First-principles data

InGa2B2Bi5 [R3m], (0001) plane strained biaxially by +1.2% by PBEsol (remark: doubtful) -> elastic strain energy 2.130 meV/atom
ZrTi3Se12 [Cm], uniaxial strain ε = +1% along [100] by GFN1-xTB (tight binding) (remark: doubtful) -> elastic strain energy 1.418 meV/atom, axial stress under uniaxial loading (tensile positive) 2.228 GPa
lead(IV) oxide [Pnma], (010) plane strained biaxially by -1.5% by PBEsol -> elastic strain energy 3.824 meV/atom, average in-plane stress (tensile positive) -2.759 GPa
Rh2CoPtAl4 [R-3m], (0001) plane strained biaxially by -1% by MACE-MPA-0 (machine-learned potential) -> elastic strain energy 3.053 meV/atom, average in-plane stress (tensile positive) -3.711 GPa
Cd3Hg2S3Te2 [I-4m2], uniaxial strain ε = +2.4% along [001] by SevenNet-0 (machine-learned potential) -> elastic strain energy 1.197 meV/atom, axial stress under uniaxial loading (tensile positive) 0.547 GPa
Ag4SnSiS6 [Cm], under +3% shear between [100] and [010] by r²SCAN -> elastic strain energy 0.897 meV/atom, stress in shear 0.423 GPa
Zr3Co2Cu [P4/mmm], +1% (001) biaxial strain, out-of-plane dimension fixed by MACE-MPA-0 (machine-learned potential) -> elastic strain energy 2.555 meV/atom, average in-plane stress (tensile positive) 2.406 GPa
tetragonal strontium tin oxide, +3% (001) biaxial strain, out-of-plane dimension fixed by PBEsol -> elastic strain energy 22.33 meV/atom, average in-plane stress (tensile positive) 8.689 GPa